compound, symmetry, system, method, substitutional energy [eV]
AuTlSb, Pna2_1, "substitutional lead on the thallium site (Pb(Tl)) (site 2 of 2), 1 out of 8", DFT-PBEsol, 0.2